r2SCAN run on orthorhombic MoGaB in Cmcm finished: unscreened plasma frequency = 3.23 eV, RMS Fermi velocity = 4.50 ×10⁵ m/s, ρ0 × λ = 22.4 ×10⁻¹⁶ Ω m², lowest plasma frequency ωp = 2.31 eV, largest principal plasma frequency = 4.02 eV, ρλ along the most favorable axis = 14.6 ×10⁻¹⁶ Ω m²
r2SCAN run on tetragonal Sc5AuGa4 in P4/mmm finished: unscreened plasma frequency = 3.10 eV, RMS Fermi velocity = 3.85 ×10⁵ m/s, ρ0 × λ = 22.0 ×10⁻¹⁶ Ω m², lowest plasma frequency ωp = 1.73 eV, largest principal plasma frequency = 3.59 eV, ρλ along the most favorable axis = 16.6 ×10⁻¹⁶ Ω m²
r2SCAN run on orthorhombic SmNi4Si in Cmmm finished: unscreened plasma frequency = 4.35 eV, RMS Fermi velocity = 4.03 ×10⁵ m/s, ρ0 × λ = 11.3 ×10⁻¹⁶ Ω m², lowest plasma frequency ωp = 3.76 eV, largest principal plasma frequency = 4.94 eV, ρλ along the most favorable axis = 9.74 ×10⁻¹⁶ Ω m²
r2SCAN run on trigonal Pd3Au2Bi in P-3m1 finished: unscreened plasma frequency = 5.24 eV, RMS Fermi velocity = 6.76 ×10⁵ m/s, ρ0 × λ = 12.9 ×10⁻¹⁶ Ω m², lowest plasma frequency ωp = 4.60 eV, largest principal plasma frequency = 5.53 eV, ρλ along the most favorable axis = 11.9 ×10⁻¹⁶ Ω m²
r2SCAN run on monoclinic Y3RuAg in C2/m finished: unscreened plasma frequency = 2.43 eV, RMS Fermi velocity = 3.04 ×10⁵ m/s, ρ0 × λ = 27.5 ×10⁻¹⁶ Ω m², lowest plasma frequency ωp = 2.25 eV, largest principal plasma frequency = 2.67 eV, ρλ along the most favorable axis = 23.0 ×10⁻¹⁶ Ω m²
r2SCAN run on monoclinic Zn18Al11 in Cm finished: unscreened plasma frequency = 5.43 eV, RMS Fermi velocity = 7.97 ×10⁵ m/s, ρ0 × λ = 14.8 ×10⁻¹⁶ Ω m², lowest plasma frequency ωp = 5.02 eV, largest principal plasma frequency = 5.67 eV, ρλ along the most favorable axis = 14.0 ×10⁻¹⁶ Ω m²
r2SCAN run on FeAsS in Pmn21 finished: unscreened plasma frequency = 0.96 eV, RMS Fermi velocity = 2.55 ×10⁵ m/s, ρ0 × λ = 151 ×10⁻¹⁶ Ω m², lowest plasma frequency ωp = 0.67 eV, largest principal plasma frequency = 1.22 eV, ρλ along the most favorable axis = 120 ×10⁻¹⁶ Ω m²
r2SCAN run on orthorhombic Sr3Ag2Au3 in Cmcm finished: unscreened plasma frequency = 2.94 eV, RMS Fermi velocity = 5.51 ×10⁵ m/s, ρ0 × λ = 32.6 ×10⁻¹⁶ Ω m², lowest plasma frequency ωp = 2.33 eV, largest principal plasma frequency = 3.58 eV, ρλ along the most favorable axis = 22.5 ×10⁻¹⁶ Ω m²
r2SCAN run on orthorhombic HfZr2C2 in Immm finished: unscreened plasma frequency = 4.06 eV, RMS Fermi velocity = 4.70 ×10⁵ m/s, ρ0 × λ = 15.4 ×10⁻¹⁶ Ω m², lowest plasma frequency ωp = 3.07 eV, largest principal plasma frequency = 4.68 eV, ρλ along the most favorable axis = 12.7 ×10⁻¹⁶ Ω m²
r2SCAN run on monoclinic Y2PdAg in P2_1/m finished: unscreened plasma frequency = 3.66 eV, RMS Fermi velocity = 4.75 ×10⁵ m/s, ρ0 × λ = 18.6 ×10⁻¹⁶ Ω m², lowest plasma frequency ωp = 3.03 eV, largest principal plasma frequency = 4.07 eV, ρλ along the most favorable axis = 15.4 ×10⁻¹⁶ Ω m²
r2SCAN run on Rh4Ge3Si in Pm finished: unscreened plasma frequency = 3.47 eV, RMS Fermi velocity = 3.88 ×10⁵ m/s, ρ0 × λ = 16.8 ×10⁻¹⁶ Ω m², lowest plasma frequency ωp = 1.97 eV, largest principal plasma frequency = 4.92 eV, ρλ along the most favorable axis = 8.86 ×10⁻¹⁶ Ω m²
r2SCAN run on tetragonal BaMg2IrZn in P4/mmm finished: unscreened plasma frequency = 4.36 eV, RMS Fermi velocity = 6.03 ×10⁵ m/s, ρ0 × λ = 17.6 ×10⁻¹⁶ Ω m², lowest plasma frequency ωp = 4.26 eV, largest principal plasma frequency = 4.54 eV, ρλ along the most favorable axis = 15.8 ×10⁻¹⁶ Ω m²